When InAlP2 (R3m) (on the lattice of GaAlP2) is calculated with DFT (r2SCAN), the calculated energy band gap is 1.40 eV. Experimentally, Al0.5In0.5P (alloy, F-43m) has a smallest direct gap of 2.61 eV (film, 6e+17 carriers per cm³, p-type cladding layer in laser structure, photoreflectance).

We ran MACE-MPA-0 (machine-learned potential) on Co3Ta (Pm-3m, cubic) (in the TaRu3 lattice) and found that its aggregate compressional wave velocity VP is 3.667 km s⁻¹, its transverse elastic wave velocity in the polycrystal is 2.256 km s⁻¹ and its Debye temperature from elastic constants is 300.3 K.

We ran MACE-MPA-0 (machine-learned potential) on ordered CdS0.5Te0.5 (P3m1, trigonal) (+1.5% isotropic strain within the (0001) plane) (remark: without LO-TO splitting) and found that its maximum zone-center phonon frequency (no LO-TO splitting) is 224 cm-1.

When AlNi2Nb8Si (P422, tetragonal) is calculated with DFT (PBE), the calculated energy band gap is 0.00 eV.

We ran DFT (PBEsol) on GaScO3 (R3c, rhombohedral) and found that its min. optical phonon freq. at Γ (imag. as negative) is 169.3 cm-1.

We ran mBJ on Zr2LaKO6 (Fm-3m, cubic) and found that its calculated energy band gap is 2.40 eV.

We ran DFT (PBE) on a sheet of Bi2S3 (+1.5% uniaxial strain along a shortest lattice vector) and found that its strain energy is 1.251 meV atom⁻¹ and its in-plane uniaxial stress (+ tensile, − compressive) is 0.986 N/m.

When GaCrS2Br2 (Pmm2, orthorhombic) is calculated with DFT (r2SCAN), the largest atomic spin magnetic moment is 2.794 μ_B.